{"formula": "Zr6Co5Cu", "sg": "Immm", "xc": "r2SCAN", "electrons per atom (filled shells, Zr 4d)": 3.2, "band centre from the Fermi level (filled shells, Zr 4d) [eV]": -2.34, "electrons per atom (filled shells, Co 3d)": 7.7, "band centre from the Fermi level (filled shells, Co 3d) [eV]": -2.46, "electrons per atom (filled shells, Cu 3d)": 9.6, "band centre from the Fermi level (filled shells, Cu 3d) [eV]": -3.48}